Simulation summary

| Compound | Space group | Case | Method | Remark | Result |
|---|---|---|---|---|---|
| zincblende SnGe | - | - | DFT-PBE | - | density of states within about 0.2 eV of the Fermi energy 0.039 states/eV per atom |
| WMo | Ama2 | +0.8% biaxial strain in the (010) plane | DFT-PBEsol | - | density of states within about 0.2 eV of the Fermi energy 0.421 states/eV per atom; energy relative to the unstrained structure 2.851 meV per atom; average in-plane stress (tensile positive) 3.764 GPa |
| SrAl2Si2 | P-3m1 | - | DFT-PBEsol | - | density of states within about 0.2 eV of the Fermi energy 0.150 states/eV per atom |
| TiWN$_2$ | No. 166 | 8 GPa | DFT-PBEsol | - | density of states within about 0.2 eV of the Fermi energy 0.502 states/eV per atom |
| columbium carbide | No. 187 | cell parameters taken from NbN | TPSS | - | density of states within about 0.2 eV of the Fermi energy 0.746 states/eV per atom; ⟨v$_F$⟩ 4.045 10⁵ m/s |
| hexagonal ReVS2Te2 | P-6m2 | - | DFT (LDA) | - | density of states within about 0.2 eV of the Fermi energy 0.514 states/eV per atom |
| Li$_2$PtPdZn$_4$ | No. 166 | [11$\bar{2}$0] axis strained uniaxially by -3% | DFT-PBEsol | - | density of states within about 0.2 eV of the Fermi energy 0.294 states/eV per atom; energy relative to the unstrained structure 0.889 meV per atom; uniaxial stress σ (positive in tension) 0.288 GPa |
| ZrMoN$_2$ | No. 166 | - | DFT-PBE | - | density of states within about 0.2 eV of the Fermi energy 0.546 states/eV per atom; ⟨v$_F$⟩ 4.751 10⁵ m/s |
| Zr$_4$CN$_3$ | No. 166 | ε$_{biax}$ = +1.5% in the (10$\bar{1}$0) plane, all other strains zero | DFT-PBE | - | density of states within about 0.2 eV of the Fermi energy 0.304 states/eV per atom |
| AuAg$_3$In$_2$ | No. 187 | (0001) biaxial strain, ε = +1.2% | DFT-PBEsol | - | density of states within about 0.2 eV of the Fermi energy 0.223 states/eV per atom; energy relative to the unstrained structure 3.436 meV per atom; average in-plane stress (tensile positive) 2.619 GPa |
| FeCo$_2$Sn$_3$ | No. 65 | - | DFT-PBE | - | density of states within about 0.2 eV of the Fermi energy 0.848 states/eV per atom; spin polarization near the Fermi level -23.16 %; max. atomic spin moment m$_s$ 2.379 Bohr magnetons |
| RhCoPt$_2$ | No. 12 | [001] axis strained uniaxially by +2% | DFT-PBEsol | - | density of states within about 0.2 eV of the Fermi energy 1.424 states/eV per atom; ⟨v$_F$⟩ 2.946 10⁵ m/s; spin polarization near the Fermi level -15.68 %; max. atomic spin moment m$_s$ 1.992 Bohr magnetons; energy relative to the unstrained structure 5.367 meV per atom; uniaxial stress σ (positive in tension) 6.018 GPa |
| B11 TiAg | - | (110) biaxial strain, ε = +0.8% | DFT-r2SCAN | - | density of states within about 0.2 eV of the Fermi energy 0.411 states/eV per atom; ⟨v$_F$⟩ 4.223 10⁵ m/s; energy relative to the unstrained structure 0.655 meV per atom; average in-plane stress (tensile positive) 0.803 GPa |
| B2 nickel monoaluminide | - | [111] axis strained uniaxially by -2% | PW91 | - | density of states within about 0.2 eV of the Fermi energy 0.416 states/eV per atom; ⟨v$_F$⟩ 7.049 10⁵ m/s; energy relative to the unstrained structure 4.614 meV per atom; uniaxial stress σ (positive in tension) -6.193 GPa |
| AlCu | No. 187 | - | DFT (LDA) | - | density of states within about 0.2 eV of the Fermi energy 0.241 states/eV per atom; ⟨v$_F$⟩ 8.512 10⁵ m/s |
| CrTiHfN3 | I4mm | - | BLYP | - | density of states within about 0.2 eV of the Fermi energy 0.410 states/eV per atom; spin polarization near the Fermi level -0.97 %; max. atomic spin moment m$_s$ 2.514 Bohr magnetons |
| SrLaCuO4 | I4mm | -3% biaxial strain in the (001) plane | DFT-r2SCAN | - | density of states within about 0.2 eV of the Fermi energy 0.321 states/eV per atom; energy relative to the unstrained structure 15.30 meV per atom; average in-plane stress (tensile positive) -5.828 GPa |
| Ba$_2$Cu$_2$PSb | No. 187 | - | DFT-PBEsol | - | density of states within about 0.2 eV of the Fermi energy 0.216 states/eV per atom |
| Zr$_5$CN$_4$ | No. 12 | (100) biaxial strain, ε = +1% | DFT-r2SCAN | - | density of states within about 0.2 eV of the Fermi energy 0.289 states/eV per atom; energy relative to the unstrained structure 3.681 meV per atom; average in-plane stress (tensile positive) 5.013 GPa |
| ErCoAuB2 | I-4m2 | - | DFT-PBEsol | - | density of states within about 0.2 eV of the Fermi energy 1.625 states/eV per atom; spin polarization near the Fermi level -62.71 %; max. atomic spin moment m$_s$ 2.617 Bohr magnetons |
| GaAlNSb | No. 160 | 8 GPa | PBE+D3(BJ) | doubtful: the k-mesh, or the interpolation on it, may be too coarse | density of states within about 0.2 eV of the Fermi energy 0.253 states/eV per atom; ⟨v$_F$⟩ 8.595 10⁵ m/s |
| ZnB2CSi | Pmn2_1, No. 31 | at 3 GPa | DFT-PBE | - | density of states within about 0.2 eV of the Fermi energy 0.120 states/eV per atom |
| HfMoN$_2$ | No. 187 | (0001) biaxial strain, ε = +1.5% | BLYP | - | density of states within about 0.2 eV of the Fermi energy 0.653 states/eV per atom; ⟨v$_F$⟩ 2.948 10⁵ m/s |
| Zr$_2$NCl | No. 187 | (0001) biaxial strain, ε = -1.2% | DFT-PBE | - | density of states within about 0.2 eV of the Fermi energy 0.341 states/eV per atom; ⟨v$_F$⟩ 4.162 10⁵ m/s; energy relative to the unstrained structure 5.051 meV per atom; average in-plane stress (tensile positive) -4.431 GPa |